Computed values

DFT-r2SCAN predicts that orthorhombic Sr$_{4}$RhCu$_{3}$ (space group Pmm2, no. 25) has a nearest neighbours (Cu–Cu) of 2.45 Å, a nearest neighbours (Rh–Cu) of 2.49 Å, a nearest neighbours (Sr–Rh) of 3.06 Å and a nearest neighbours (Sr–Cu) of 3.11 Å.
r²SCAN+rVV10 predicts that C14H4Br10 (space group P-1) has a nearest neighbours (C–H) of 1.09 Å, a nearest neighbours (C–C) of 1.40 Å and a nearest neighbours (C–Br) of 1.88 Å.
DFT-r2SCAN predicts that Ag2Au8Al3 (space group Cmmm) has a nearest neighbours (Au–Al) of 2.58 Å and a nearest neighbours (Ag–Au) of 2.82 Å.
r²SCAN+rVV10 predicts that C18H24K2O8S2 (space group P-1) has a nearest neighbours (H–O) of 0.96 Å, a nearest neighbours (H–C) of 1.08 Å, a nearest neighbours (C–C) of 1.39 Å, a nearest neighbours (O–S) of 1.46 Å and a nearest neighbours (K–O) of 2.70 Å.
DFT-r2SCAN gives cubic NiZnGe (space group F$\bar{4}$3m, no. 216) a nearest neighbours (Ni–Ge) of 2.42 Å and a nearest neighbours (Ni–Zn) of 2.42 Å.
DFT-r2SCAN predicts that cubic TiMoZn$_{4}$ (space group F$\bar{4}$3m, no. 216) has a nearest neighbours (Zn–Zn) of 2.45 Å, a nearest neighbours (Mo–Zn) of 2.88 Å and a nearest neighbours (Ti–Zn) of 2.89 Å.
DFT-r2SCAN gives tetragonal BaIn$_{6}$ (space group P4/nbm, no. 125) a nearest neighbours (In–In) of 2.85 Å and a nearest neighbours (Ba–In) of 3.65 Å.
DFT-r2SCAN gives tetragonal BaMg$_{2}$Ge (space group P4/nmm, no. 129) a nearest neighbours (Mg–Ge) of 2.81 Å and a nearest neighbours (Ba–Ge) of 3.45 Å.
DFT-r2SCAN gives cubic HoCr$_{2}$Al$_{20}$ (space group Fd$\bar{3}$m, no. 227) a nearest neighbours (Cr–Al) of 2.54 Å, a nearest neighbours (Al–Al) of 2.69 Å and a nearest neighbours (Ho–Al) of 3.10 Å.
DFT-r2SCAN predicts that tetragonal Zr$_{8}$Zn (space group I4/mmm, no. 139) has a nearest neighbours (Zr–Zn) of 3.10 Å and a nearest neighbours (Zr–Zr) of 3.12 Å.
DFT-r2SCAN gives tetragonal Sc$_{2}$TaRh$_{5}$B$_{2}$ (space group P4/mbm, no. 127) a nearest neighbours (Rh–B) of 2.24 Å, a nearest neighbours (Ta–Rh) of 2.66 Å and a nearest neighbours (Sc–B) of 2.69 Å.
r²SCAN+rVV10 gives orthorhombic La$_{3}$ScTe$_{6}$ (space group Pnnm, no. 58) a nearest neighbours (Sc–Te) of 2.80 Å and a nearest neighbours (La–Te) of 3.17 Å.